formula	case	method	remark	vacuum level difference between the polar faces (positive minus negative) [eV]
unsupported (001) nanosheet comprising 8 cationic layers of orthorhombic Pca21-ZrO$_2$	[001] polar axis, 1×2 in-plane supercell, 1 extra O²⁻ on the positive surface and 1 missing from the negative surface per 53 Å²	r2SCAN+rVV10	not checked against measurements	-0.43
unsupported (101) nanosheet comprising 8 cationic layers of orthorhombic Pca21-Hf$_{0.5}$Zr$_{0.5}$O$_2$	[001] polar axis, Hf and Zr on alternating atomic planes, pristine surfaces	r2SCAN+rVV10	not checked against measurements; it may have no barrier to the lower form; only metastable	-2.12